Simulation summary

Calculations on trigonal As3P [P-3m1] with rVV10 yield a N(E) within ~0.4 eV of E_F of 0.160 states/eV per atom, a maximum zone-centre phonon frequency ω_max of the modelled cell of 349.0 cm⁻¹ and a ΔH_mix from the P-3m1 end members P and As of 16.88 meV atom⁻¹.

With LDA, we obtain for tetragonal MnCoSi2 [P4/mmm] a N(E) within ~0.4 eV of E_F of 0.388 states/eV per atom.

Calculations on monoclinic Sb2N4Se3S [Cm] with r²SCAN+D3(BJ) yield a N(E) within ~0.4 eV of E_F of 0.323 states/eV per atom, a maximum zone-centre phonon frequency ω_max of the modelled cell of 2408 cm⁻¹ and an energy relative to the composition-weighted average of SbN2Se2 and SbN2S2 in their C2/m forms of 1.735 meV atom⁻¹.

With r2SCAN, we obtain for Pd9Al2Cd [P-3m1] (on the lattice of Pd9CdIn2) a N(E) within ~0.4 eV of E_F of 0.811 states/eV per atom.